Simulation summary

r²SCAN predicts that NiCu₂In₅Sn (P3m1) (remark: +0.47 eV on another face) has a r2SCAN adsorption energy difference (COOH minus HCOO) of 0.88 eV.